First-principles data

Q: What does transition-state theory on r2SCAN+rVV10 give for the reaction C8H17S* → C8H16 + SH* at a full inhibitor layer of 1-octanethiol (bound by OctSH → C8H17S* + ½ H2; 5.7 per nm²) on clean Ru(0001) surface (1.57 nm² of surface per supercell) (remark: this method missed its lab check on layers' densities and losses; the loss may only thin the layer; with estimated vibrations)?
A: The log10 of the site-normalised net rate (s⁻¹) at 150 °C, parallel reactions not considered is -9.6, the log10 of the site-normalised net rate (s⁻¹) at 250 °C, parallel reactions not considered is -4.3, the log10 of the site-normalised net rate (s⁻¹) at 350 °C, parallel reactions not considered is -0.7 and the log10 of the site-normalised net rate (s⁻¹) at 450 °C, parallel reactions not considered is 1.8.